Simulation summary

## intermediate complex in the ligand exchange TaCl₅ + Al(CH₃)₃ → Ta(CH₃)Cl₄ + Al(CH₃)₂Cl in the gas phase, singlet, with both the old and the new bonds
ωB97X-D3(BJ) results
Ta-Cl internuclear distance for the bond broken in going from reactants to products: 2.53 Å
Mayer bond index of the Ta-Cl bond that the reaction cleaves: 0.59
Al-C internuclear distance for the bond broken in going from reactants to products: 2.14 Å
Mayer bond index of the Al-C bond that the reaction cleaves: 0.51
d(Ta–C) for the bond formed by the reaction: 2.35 Å
Mayer bond index of the Ta-C bond that the reaction creates: 0.69

## non-defect O atom near the interface of a-InGa₃Zn₂O₈ with an a-HfO₂ overlayer, 5.8 Å into the amorphous HfO2 from interface 1, total charge +1, reaction: O-H → H on another O, sought towards the channel's middle
r²SCAN + transition-state theory with a kT/h prefactor results
remark: one path at one site in one model; the reactants have a lower arrangement; not checked against measurements
log10 of the zero-point-energy-corrected forward reaction frequency in Hz (s⁻¹) at 125 °C: 9.2
log10 of the zero-point-energy-corrected forward reaction frequency in Hz (s⁻¹) at 400 °C: 10.9

## GaSb in F-43m, interstitial Na at the intrinsic stacking fault on (111), charge +1
HSE06 on r²SCAN geometries results
remark: not checked against measurements
minimum segregation energy over sites in the planar fault, for the side of the polar fault on which the defect has the lower energy, negative if bound to the fault: -0.241 eV

## H–Ni pair (neutral atoms, isolated), lowest electronic state found, classical scattering by the repulsive part of the potential, by centre-of-mass energy
scalar-relativistic MP2 results
remark: not checked against measurements; less sure, as one determinant describes the pair poorly
transport cross section at 100 eV: 0.712 Å²
transport cross section at 300 eV: 0.341 Å²
transport cross section at 1000 eV: 0.123 Å²
transport cross section at 3000 eV: 0.0368 Å²

## Nb at the Σ7 (21-30)[0001] symmetric tilt grain boundary in hcp Ru, one solute atom per 0.61 nm²
PBEsol results
remark: only its sign in r2SCAN was checked against measurements; the host has moments that may be an artifact
Rice-Wang embrittlement energy per solute atom, signed negative for embrittlers and positive for cohesion enhancers, solute at its lowest-energy site on either fracture surface: 0.24 eV

## zinc-blende GaP in F4̄3m, interstitial H neighboring a Cd-on-Ga substitution (Hᵢ–Cd_Ga), charge 0, C3v symmetry, local vibrational mode: the 4th highest of 4, mostly of atoms other than the defect's H, in a phonon gap
r2SCAN results
remark: its lab check passed, but had no case like this
harmonic vibrational frequency: 280 1/cm

## gas-phase ligand-exchange reaction Pt(CH₂CHCH₂)₂ + Al(CH₃)₃ → Pt(CH₂CHCH₂)(CH₃) + Al(CH₂CHCH₂)(CH₃)₂
ωB97X-D3(BJ) results
reaction entropy change ΔS at 298 K and a pressure of 1 bar: 35.4 J/(mol K)
ΔZPE_rxn: -0.5 kJ mol⁻¹

## S impurity at the Sigma 11 (113) symmetric tilt boundary about [11̄0] in fcc Cu, most stable site, one solute atom per 0.85 nm²
r2SCAN results
r_min(S–Cu) measured from the solute: 2.38 Å
Bader partial charge of the S impurity atom: -0.76 e
V_Voronoi of the S solute: 12.1 Å3

## self-trapped holes (a peroxide at charge +2) in amorphous In-Zn oxide (In:Zn = 1:3), on atoms within a few Å of an O site at the top of the valence band, originally bonded to Zn at 1.98 Å, Zn at 1.98 Å, In at 2.07 Å, Zn at 2.14 Å, Fermi level at the conduction band minimum, against the perfect film
r2SCAN results
remark: a learned potential made the glass; not checked against measurements, and a related check on crystals missed; one site in one model; the holes would rather be in the valence band
defect formation energy E^f[X^q] for q = +2: 2.22 eV

## perovskite-phase SrTiO₃ with Ba occupying 1 of the Sr sites in 4 formula units, (001) film at +2% biaxial strain, space group Pm, pseudocubic axes a ≤ b
LDA results
remark: not checked against measurements; functionals give different space groups; for one orientation of the dopants
cell parameter a: 3.957 Å
b lattice parameter: 3.957 Å
length of lattice vector c: 3.824 Å
volume per formula unit: 59.87 Å3
average bond angle at the anions bridging octahedra: 171.5 degrees

## NiAl(110) (clean surface), surface Al atom (bonded to 6 Ni and 4 Al, and to B of the adsorbate; level with the adsorbate-free surface's top heavy atom; one of 2 alike) beside reacted B2H6 (split into B2H5 (on Al and Ni) and H (on Ni)), coverage 1.08 per nm²
r²SCAN+rVV10 results
remark: other products may be lower
length of the shortest aluminum–nickel bond: 2.42 Å
longest Al–Ni bond length: 2.57 Å
shortest Al-Al bond distance: 2.85 Å
maximum Al–Al bond length: 2.95 Å
Al(surface)-B(adsorbate) bond distance: 2.29 Å

## heavily tin-doped GaAs (F-43m, 1.4×10²¹ dopant atoms/cm³ on 6.25% of the gallium sites), periodic array of neutral dopants, at the undoped r2SCAN lattice, no spin-orbit coupling
r2SCAN results
remark: the same calculation in HSE06 missed its lab check
calculated doping-induced band gap change between the host-like band edges: -0.044 eV

## reaction (Cp)* → cyclo[CCHCHCHCH]* + H* on Si-terminated CoSi2(111) precovered with 2.0 Co(Cp) per nm², 1.49 nm² cell
RPBE//rev-vdW-DF2 results
intrinsic activation energy of the surface step, from the adsorbed reactant: 0.55 eV
reverse barrier height, E_b,rev, from products at infinite separation on the surface: 0.55 eV

## amorphous In-Ga-Zn oxide (In:Ga:Zn = 1:3:2), 12 O atoms (those within 4 Å of the defect) at an O vacancy (charge +2; the missing O was bonded to 2 In and 1 Ga; nearest metals Ga at 2.0 Å, Ga at 2.4 Å, In at 2.4 Å, In at 3.0 Å and Ga at 3.0 Å)
r2SCAN results
remark: not checked against measurements; a learned potential made the glass; includes a lasting rearrangement of the glass; without the cell's charged background, about 0.2 eV higher per unit of positive charge
mean initial-state ΔE_B(O 1s) relative to the same atoms with no defect: 0.23 eV

## a shorted capacitor of wurtzite AlN (0001) between N-ended VN(111) electrodes, 8 cation planes thick, rock-salt VN strained to fit the film, abrupt single-domain model
PBEsol with a finer k-mesh on r²SCAN+rVV10 geometries results
remark: the same calculation in r2SCAN+rVV10 missed its lab check; the electrode is strained by up to 5.6%; an electrode reconstructed; includes any change in the interface's bonding
ferroelectric modulation of the electron barrier height (polarisation away from minus towards the electrode): -0.47 eV

## dissociative electron capture by gaseous TaHF₂ to give TaHF + F⁻
ωB97M-V//ωB97X-D3(BJ) results
remark: not checked against measurements; a ground state's spin is unsure
thermochemical threshold at 0 K: 3.60 eV

## gas-phase dissociative ionization e⁻ + GaMeBr → GaBr⁺ + CH3 + 2 e⁻
ωB97M-V//ωB97X-D3(BJ) results
remark: not checked against measurements
thermochemical threshold at 0 K: 10.44 eV

## the reaction CH* → C* + H* on Mo(111)
harmonic transition-state theory on r²SCAN+rVV10//rev-vdW-DF2 results
remark: the same calculation in rev-vdW-DF2 missed its lab check on barriers
log10 of the forward rate constant in s⁻¹ at 200 °C: 6.2
log10 of the forward rate constant in s⁻¹ at 300 °C: 7.5
log10 of the forward rate constant in s⁻¹ at 400 °C: 8.4
log10 of the backward rate constant in site⁻¹ s⁻¹ at 300 °C and unit coverages: 6.4

## clean W(110), reaction MoO2Cl2 → MoOCl2* + O* at a full inhibitor layer of butanethiol (bound by BuSH → C4H9* + S* + ½ H2; 2.7 per nm²), 1.48 nm² cell
r²SCAN+rVV10 results
remark: not checked against measurements; from a constrained structure, not a true saddle; the inhibitors move aside, over an unknown barrier
transition-state energy referenced to the reactants at infinite separation: -3.30 eV
increase in TS energy caused by the inhibitor, relative to the uninhibited surface, each at its best site: 1.72 eV

## aqueous conversion of [Ce(H2O)8]³⁺ (square antiprismatic, doublet) to [Ce(H2O)9]³⁺ (capped square antiprismatic, doublet), balanced by liquid water
ωB97M-V/SMD//B3LYP-D4 with 12 explicit outer waters and a learned potential's vibrations results
remark: not checked against measurements; unsure by about 10 kJ/mol
standard free energy change ΔG° at 25 °C: 20.0 kJ mol⁻¹

## TeOF(OH)₄⁻ (aq), octahedral, singlet
B3LYP-D4/C-PCM with no outer waters results
bond length r(O-H) at the H bearing the most positive charge: 0.974 Å
zero-point energy: 152.3 kJ mol⁻¹
co-ordination number of the tellurium centre: 6

## amorphous 4:1:1 indium-gallium-zinc oxide, O atom (neighbours In at 2.11 Å (which has 4 O), In at 2.14 Å (5 O), In at 2.29 Å (6 O), In at 2.37 Å (6 O); 2.54 Å from the defect) at an O vacancy (charge +1; the missing O was bonded to 4 In; nearest metals In at 2.2 Å, In at 2.3 Å, In at 2.5 Å, In at 2.7 Å and Ga at 3.3 Å)
HSE06 on r²SCAN geometries results
remark: not checked against measurements; a learned potential made the glass; it may ionize in a larger cell; this form is never the stable one in HSE06
¹⁷O a_iso: -69.2 MHz
principal value of A(¹⁷O) with the smallest magnitude: -59.0 MHz
intermediate-magnitude ¹⁷O A-tensor principal component: -59.6 MHz
largest-magnitude principal component of the oxygen-17 hyperfine interaction: -88.9 MHz

## gas-phase dissociative ionization e⁻ + GaCl2(NMe3) → GaCl2⁺ + NMe3 + 2 e⁻
r²SCAN-D4//ωB97X-D3(BJ) results
remark: not checked against measurements
thermochemical threshold at 0 K: 9.51 eV

## Co at the Rh/TaN coincidence phase boundary, (111) plane of Rh against the Ta-terminated (0001) plane of WC-type TaN, substituting for Rh 1.3 Å from the interface plane, one solute atom per 1.00 nm², matched at 16:13 surface cells, rotated by 13.9°, TaN strained by 1.5% and 1.5%
r2SCAN results
remark: not checked against measurements; an idealized interface, with no sites tried inside the TaN
solute binding energy relative to a substitutional site in bulk Rh, negative if bound: 0.06 eV